First-principles data

transition-state theory on rev-vdW-DF2//r2SCAN+rVV10 gives the reaction [C5H7O2]* + Hf(MeCp)2Me2 → Me* + [C5H7O2]Hf(MeCp)2Me* (Hf(MeCp)2Me2 = dimethylbis(methylcyclopentadienyl)hafnium) at a full inhibitor layer of acetylacetone (enol) (bound by Hacac + OH* → C5H7O2* + H2O; 3.3 per nm²) on non-crystalline HfO2 with 6.7 surface OH groups per square nanometer (1.19 nm² supercell, gas pressure 10 Pa) (remark: not checked against measurements; from a constrained structure, not a true saddle; one patch of a glass that a learned potential made; with estimated vibrations) an Arrhenius activation energy for reaction from the adsorbed state (250 °C) of 2.97 eV, a log10 k_fwd (k_fwd in s⁻¹, adsorbed reactant) at 250 °C of -17.3 and a log10 of the reaction probability per surface collision at 250 °C of -30.7.